DFT results

## CHCHCH* → C2H2* + CH* on Ir(100)
optB88-vdW//rev-vdW-DF2 results
remark: the same calculation in rev-vdW-DF2 missed its lab check
forward activation barrier from the adsorbed reactant: 1.00 eV